Computed values

Task: estimate the PBEsol result for a bismuth atom occupying a gallium lattice site (BiGa) in monoclinic gallium sesquioxide (neutral defect on the octahedrally coordinated Ga site).
Answer: distance from Bi to O (the 5th to 6th nearest O) 2.36 Å and stretching force constant between Bi and O (the 5th to 6th nearest O) 3.4 eV/Å²